Calculated properties

| Compound | Symmetry | Case | Method | Result |
|---|---|---|---|---|
| Sr3ZnIrO6 | C2/c | Zn 2p3/2 core level | DFT-HSE06 | binding energy from the valence band top 1018.00 eV |
| orthorhombic SnSe | Pnma, #62 | inner-shell 3d5/2 electrons of Se atoms | DFT-HSE06 | binding energy from the valence band top 52.80 eV |
| Bi₂GeO₅ | Cmc2₁, #36 | inner-shell 1s electrons of O atoms, reference: IrO2, in space group 136 | DFT-r2SCAN | binding energy from the valence band top 528.43 eV; binding energy shift -1.57 eV; initial state part of the shift -2.82 eV; screening part of the shift 1.26 eV |
| ordered ZnSe₀.₅S₀.₅ | R3m, #160 | inner-shell 2p3/2 electrons of S atoms | DFT-HSE06 | binding energy from the valence band top 160.78 eV |
| Hf₃GeO₈ | I4̄2m, #121 | inner-shell 3d electrons of Ge atoms, reference: germanium, in space group 227 | DFT-r2SCAN | binding energy from the valence band top 28.66 eV; binding energy shift -0.70 eV; initial state part of the shift -1.68 eV; screening part of the shift 0.98 eV |
| orthorhombic BiTaO₄ | - | inner-shell 4f7/2 electrons of Ta atoms | DFT-HSE06 | binding energy from the valence band top 22.73 eV |
| orthorhombic LaGaO₃ | - | inner-shell 2p electrons of Ga atoms, reference: gallium, in space group 64 | DFT-r2SCAN | binding energy from the valence band top 1115.02 eV; binding energy shift -1.38 eV; initial state part of the shift -3.37 eV; screening part of the shift 1.98 eV |
| β-InSe | P63/mmc | Se 3d core level, reference: 2H-NbSe2, in space group 194 | DFT-r2SCAN | binding energy from the valence band top 53.80 eV; binding energy shift 0.70 eV; initial state part of the shift 0.19 eV; screening part of the shift 0.52 eV |
| alpha-Bi₂O₂(SeO₃) | - | inner-shell 1s electrons of O atoms | DFT-HSE06 | binding energy from the valence band top 527.35 eV |
| Aurivillius-phase SrBi₂Ta₂O₉ | Cmc2₁, #36 | inner-shell 4f electrons of Ta atoms, reference: tantalum, in space group 229 | DFT-r2SCAN | binding energy from the valence band top 23.49 eV; binding energy shift 1.89 eV; initial state part of the shift 0.14 eV; screening part of the shift 1.75 eV |
| CaAl12O19 | P63/mmc | O 1s core level | DFT-HSE06 | binding energy from the valence band top 527.90 eV |
| luzonite Ga₀.₇₅Al₀.₂₅As | P4̄3m, #215 | inner-shell 2p3/2 electrons of Al atoms | DFT-HSE06 | binding energy from the valence band top 72.82 eV |